Computed values

| formula | functional | distance to the nearest Cu atom (at the easiest hop's saddle) [Å] | height above the clean surface's outermost atom (at the easiest hop's saddle) [Å] | Bader charge (at the easiest hop's saddle) [e] | magnitude of its Hirshfeld spin moment (at the easiest hop's saddle) [μB] |
|---|---|---|---|---|---|
| a single Cu adatom on Cu(110) under 3% of biaxial tension | r²SCAN+rVV10 | 2.31 | 1.05 | 0.00 | 0.00 |